FrNbS4Tl2 (I-42m) (+0.8% [110] uniaxial strain) was studied in DFT (r2SCAN), where its static dielectric constant equals 16.2. Se2Br (C2/m) was studied in DFT-LDA, where its lowest optical phonon at the zone centre (negative if imaginary) equals 45.88 cm⁻¹. Within DFT (PBEsol), AsBiLu2O8 (C2) (+1.2% (001) biaxial strain) (remark: doubtful: the cells may differ in a second way, such as a distortion that only some of them made, so their differences needn't come from the stated change) is found to have an energy relative to the unstrained cell of 0.975 meV/atom and a mean in-plane stress, positive in tension of 1.183 GPa. Within HSE12, BaCd4La (F-43m) is found to have a density of states within about 0.2 eV of the Fermi level of 0.557 states/eV per atom. Within DFT (PBEsol), S3Se2TeZn6 (R3m) (remark: doubtful: the gap is so narrow that the bands may be inverted) is found to have a hole mass (harmonic mean over directions) of 0.267 m_e. Within DFT (PBEsol), BrH2I3Na2 (Fmm2) is found to have a formation energy of -0.82 eV per atom. full-Heusler Co2HfSn was studied in PBEsol+DMFT, where its largest lasting moment of a d shell in the paramagnet equals 0.553 μB, its largest instantaneous moment of a d shell equals 1.444 μB and its mass enhancement of the quasiparticles equals 2.074. ordered Hf0.5Ti0.5SiS4 (I-4m2) (uniaxial [100] strain of -2.25%, laterally clamped) was studied in DFT (PBEsol) (remark: doubtful), where its mean electronic relative permittivity equals 11.27 and its long-wavelength refractive index (mean over directions) equals 3.356. silver aluminate (I-42d) was studied in DFT (PBEsol), where its formation energy equals -1.88 eV per atom. Within DFT (PBEsol), ordered GaP0.2As0.8 (I-4) (remark: doubtful) is found to have a static dielectric constant of 15.2. Within hybrid DFT (HSE06), SrHfP2 (R-3m) is found to have a computed band gap of 0.00 eV. Ba2SrWO6 (Fm-3m) was studied in DD-r2SCANH, where its computed band gap equals 5.21 eV. FeNb5 (P4/mmm) (-0.8% (001) biaxial strain) was studied in DFT (r2SCAN), where its lattice constant a equals 3.217 Å, its lattice constant c equals 9.761 Å, its density equals 8.556 g/cm³, its mean distance to the nearest neighbour equals 2.774 Å, its shortest distance from Fe to its first shell of neighbours equals 2.725 Å and its longest distance from Fe to its first shell of neighbours equals 2.725 Å. Within DFT (r2SCAN), AgBS2 (I-42d) (-3% (001) biaxial strain) is found to have an energy relative to the unstrained cell of 10.76 meV/atom and a mean in-plane stress, positive in tension of -3.626 GPa. Cu3La2O6Y (C2/m) was studied in r2SCAN+D3(BJ)-ATM (remark: doubtful: it includes the strain energy of another functional's geometry), where its formation energy equals -2.53 eV per atom. lanthanum diselenide (Immm) (+0.75% (010) biaxial strain) was studied in DFT (r2SCAN), where its lattice constant a equals 4.392 Å, its lattice constant b equals 5.849 Å, its lattice constant c equals 14.07 Å, its density equals 5.456 g/cm³, its mean distance to the nearest neighbour equals 2.763 Å and its shortest distance from La to its first shell of neighbours equals 2.953 Å.